Calculated properties

Formula, Symmetry, Functional, Result
Ce2OBr3, C2/m, r2SCAN+rVV10, effective density of states in the valence band at room temperature 3.4e+20 cm⁻³; energy offset ΔE to the next same-spin valence band 0.27 eV; energy distance to the opposite-spin VBM 0.11 eV
Eu2S3O12, R-3c, r²SCAN, effective density of states in the valence band at room temperature 5.4e+20 cm⁻³; energy offset ΔE to the next same-spin valence band 0.00 eV; energy distance to the opposite-spin VBM 0.20 eV
C14H38N4NiO10, P-1, r2SCAN+rVV10, effective density of states in the valence band at room temperature 5e+20 cm⁻³; energy offset ΔE to the next same-spin valence band 1.40 eV; energy distance to the opposite-spin VBM 1.14 eV
InNiKCl6, P312, r2SCAN+U+rVV10, effective density of states in the valence band at room temperature 5.7e+20 cm⁻³; energy offset ΔE to the next same-spin valence band 0.00 eV; energy distance to the opposite-spin VBM 0.27 eV
CrK2O3, C2/c, r2SCAN+U, effective density of states in the valence band at room temperature 1.2e+21 cm⁻³; energy offset ΔE to the next same-spin valence band 0.16 eV; energy distance to the opposite-spin VBM 1.73 eV
MgCrVS4, Imma, r²SCAN, effective density of states in the valence band at room temperature 1.3e+20 cm⁻³; energy offset ΔE to the next same-spin valence band 0.07 eV; energy distance to the opposite-spin VBM 0.75 eV
MoUCdO6, P42nm, r2SCAN+U, effective density of states in the valence band at room temperature 5e+19 cm⁻³; energy offset ΔE to the next same-spin valence band 0.39 eV; energy distance to the opposite-spin VBM 1.81 eV
HfCe2K2S6, C2/m, r2SCAN+rVV10, effective density of states in the valence band at room temperature 1.2e+21 cm⁻³; energy offset ΔE to the next same-spin valence band 0.00 eV; energy distance to the opposite-spin VBM 2.01 eV
C18H20CuN2O4, P-1, r2SCAN+rVV10, effective density of states in the valence band at room temperature 1.6e+20 cm⁻³; energy offset ΔE to the next same-spin valence band 0.06 eV; energy distance to the opposite-spin VBM 0.08 eV
BaCaCrF7, P2/c, r2SCAN+U, effective density of states in the valence band at room temperature 1.4e+21 cm⁻³; energy offset ΔE to the next same-spin valence band 0.00 eV; energy distance to the opposite-spin VBM 1.70 eV
Fr2NbIBr5, I4mm, r2SCAN+rVV10, effective density of states in the valence band at room temperature 3.3e+19 cm⁻³; energy offset ΔE to the next same-spin valence band 1.74 eV; energy distance to the opposite-spin VBM 1.34 eV
Sr6ScCrB6O18, R-3, r2SCAN+U, effective density of states in the valence band at room temperature 1.3e+21 cm⁻³; energy offset ΔE to the next same-spin valence band 0.00 eV; energy distance to the opposite-spin VBM 0.54 eV
Na3Cr2PuS6, C2/m, r²SCAN, effective density of states in the valence band at room temperature 1.4e+20 cm⁻³; energy offset ΔE to the next same-spin valence band 0.21 eV; energy distance to the opposite-spin VBM 1.56 eV
AmFr2O2F4, C2/m, r²SCAN, effective density of states in the valence band at room temperature 1.3e+21 cm⁻³; energy offset ΔE to the next same-spin valence band 0.09 eV; energy distance to the opposite-spin VBM 0.56 eV
VAlO3, Pnma, r2SCAN+U, effective density of states in the valence band at room temperature 2.9e+20 cm⁻³; energy offset ΔE to the next same-spin valence band 0.00 eV; energy distance to the opposite-spin VBM 1.62 eV
LaFe12O19, P63/mmc, r2SCAN+U, effective density of states in the valence band at room temperature 6.2e+20 cm⁻³; energy offset ΔE to the next same-spin valence band 0.00 eV; energy distance to the opposite-spin VBM 1.18 eV
Np3AgCs2S8, P1, r2SCAN+rVV10, effective density of states in the valence band at room temperature 6e+19 cm⁻³; energy offset ΔE to the next same-spin valence band 0.07 eV; energy distance to the opposite-spin VBM 0.23 eV
Fe2BaCl8, C2/c, r2SCAN+U+rVV10, effective density of states in the valence band at room temperature 7.2e+20 cm⁻³; energy offset ΔE to the next same-spin valence band 0.01 eV
Cr2MgGe4O12, C2, r2SCAN+U, effective density of states in the valence band at room temperature 5.8e+20 cm⁻³; energy offset ΔE to the next same-spin valence band 0.10 eV; energy distance to the opposite-spin VBM 1.10 eV
Mn2CrO5, P2/c, r2SCAN+U, effective density of states in the valence band at room temperature 1.5e+20 cm⁻³; energy offset ΔE to the next same-spin valence band 0.02 eV; energy distance to the opposite-spin VBM 1.68 eV
C9H16CuN2O7, P-1, r2SCAN+rVV10, effective density of states in the valence band at room temperature 9e+20 cm⁻³; energy offset ΔE to the next same-spin valence band 0.03 eV; energy distance to the opposite-spin VBM 0.17 eV
Cu2Fr2F7, C2/m, r²SCAN, effective density of states in the valence band at room temperature 6.5e+20 cm⁻³; energy offset ΔE to the next same-spin valence band 0.12 eV; energy distance to the opposite-spin VBM 0.01 eV
Na2MoO2F4·H2O, P212121, r2SCAN+rVV10, effective density of states in the valence band at room temperature 1.3e+21 cm⁻³; energy separation between the two highest valence bands 0.00 eV
CrTl3Rb3Cl8, C2/m, r2SCAN+U+rVV10, effective density of states in the valence band at room temperature 4.7e+20 cm⁻³; energy offset ΔE to the next same-spin valence band 0.79 eV; energy distance to the opposite-spin VBM 1.46 eV